DFT results

The band of the symmetric N-H stretch of NH2 bonded to Si (4 modes per cell) on Si(100)-(2×1), with one NH2 and one H on each dimer, and every NH2 on the same side of the row (1.2 nm² cell) was studied in r²SCAN+rVV10 (remark: not checked against measurements), where its out-of-plane IR intensity per cell equals 15 km/mol.
Within r²SCAN+rVV10, the band of the Mo-Cl stretch of Cl bonded to Mo (mixed with the skeletal bend at Hf bonded to N and six O; one mode per cell) at the reacting site after the step N-H* + MoO2Cl2 → N-MoO2Cl* + HCl on aminated monoclinic HfO2(001) bearing 3.8 μ-NH2 and 3.8 μ-OH per nm² (1.1 nm² cell) (remark: not checked against measurements; the product may have lower forms; less sure, as it couples to atoms that were held) is found to have an out-of-plane IR intensity per cell of 24 km/mol.
The band of the twist of CH2 bonded to C and O (mixed with the rock of CH3 bonded to C; 3 modes per cell) at the reacting site after the step O-H* + Hf(OEt)4 → O-Hf(OEt)3* + EtOH on alpha-cristobalite SiO2 (101) surface carrying 4.9 × 10¹⁴ single silanols/cm² (1.6 nm² cell) was studied in DFT-PBEsol (remark: not checked against measurements; the product may have lower forms; rough, from few k-points), where its total in-plane IR intensity per cell (both components added) equals 9.2 km/mol.
The band of the Hf-O stretch of O bonded to Hf and In (mixed with the In-O stretch of O bonded to Hf and In; one mode per cell) at the reacting site after the step O-H* + O-HfCl3* → (O)2HfCl2* + HCl (earlier: HfCl4 binds at O-H and loses Cl as HCl) on amorphous InGaZnO4 surface carrying 6.9 × 10¹⁴ OH/cm² (1.2 nm² cell) was studied in DFT-PBEsol (remark: not checked against measurements; one small patch, and a learned potential made the glass; the product may have lower forms; rough, from few k-points), where its total in-plane IR intensity per cell (both components added) equals 250 km/mol.
The band of the symmetric Ru-C stretch of CH3 bonded to three Ru (one mode per cell) at the reacting site after the step AlMe2(OiPr) → AlMe(OiPr)* + Me* on bare Ru(0001) (1.0 nm² cell) was studied in r²SCAN+rVV10 (remark: not checked against measurements; the product may have lower forms), where its out-of-plane IR intensity per cell equals 0.1 km/mol.
Within r²SCAN+rVV10, the band of the umbrella of CH3 bonded to Si (one mode per cell) at the reacting site after the step SiMe3(NMe2) → SiMe3* + NMe2* on clean (110) surface of molybdenum (1.1 nm² cell) (remark: not checked against measurements; the product may have lower forms) is found to have an out-of-plane IR intensity per cell of 1.4 km/mol.
The band of the rock of CH3 bonded to N (the highest in wavenumber of 3 such; one mode per cell) at the reacting site before the step SiMe3* → SiMe2* + Me* (earlier: SiMe3(NMe2) dissociates at its bond to NMe2) on clean (111) surface of aluminum (1.1 nm² cell) was studied in DFT-PBEsol (remark: not checked against measurements), where its out-of-plane IR intensity per cell equals 1.3 km/mol.
The band of the umbrella of CH3 bonded to Si (3 modes per cell) at the reacting site before the step Cl* + SiMe3* → SiMe3Cl (earlier: SiMe3Cl dissociates at its bond to Cl) on clean (111) surface of iridium (1.0 nm² cell) was studied in r²SCAN+rVV10 (remark: not checked against measurements), where its out-of-plane IR intensity per cell equals 3.8 km/mol.
Within DFT-PBEsol, the band of the Si-N stretch of NH bonded to Hf and Si (one mode per cell) at the reacting site after the step N-H* + Hf(NMe2)4 → N-Hf(NMe2)3* + HNMe2 on a-Si3N4 with NH2 and NH surface densities of 4.3 and 4.3 nm⁻² (1.2 nm² cell) (remark: not checked against measurements; one small patch, and a learned potential made the glass; the product may have lower forms) is found to have an out-of-plane IR intensity per cell of 55 km/mol.
Within rev-vdW-DF2, the band of the antisymmetric Si-H stretch of SiH2 bonded to two Si (one mode per cell) at the reacting site after the step Si2H6(g) → Si2H5* + H* (at the two atoms of one dimer (bare Si and bare Si)) on adsorbate-free Si0.25Ge0.75(001)-2×1 (2.5 nm² cell) (remark: not checked against measurements; the product may have lower forms) is found to have an out-of-plane IR intensity per cell of 0.1 km/mol.
Within r²SCAN+rVV10, the band of the C-O stretch of CO bonded to Mo (the 3rd highest in wavenumber of 3 such; one mode per cell) at the reacting site after the step Mo(CO)6 → Mo(CO)5* + CO* on clean (110) surface of tungsten (1.1 nm² cell) (remark: not checked against measurements; the product may have lower forms) is found to have an out-of-plane IR intensity per cell of 44 km/mol.
Within rev-vdW-DF2, the band of the bend of GeH bonded to Ge and two Si (the higher in wavenumber of 2 such; one mode per cell) at the reacting site after the step O-H* + MoO2Cl2 → O-MoO2Cl* + HCl on Si0.5Ge0.5(100) decorated with OH on each dimer's Si atom and H on its Ge atom, zigzag along the row (1.2 nm² cell) (remark: not checked against measurements; one random arrangement of the alloy; the product may have lower forms) is found to have an out-of-plane IR intensity per cell of 0.5 km/mol.